Cu4Si in I-42m was studied in DFT (LDA), where its V/N equals 13 Å³ per atom.
Rb2CuBi in Cmcm, #63 was studied in r²SCAN+SOC, where its CBM effective mass equals 0.20 m_0.
NaLa2FeO6 in R-3, #148 was studied in DFT-PBEsol (remark: doubtful), where its hole effective mass (harmonic mean over directions) equals 5.074 m_0.
Mg2GaPN4 in Pmn21, #31 was studied in PET-OMat-S (machine-learned potential), where its K0 equals 152 GPa.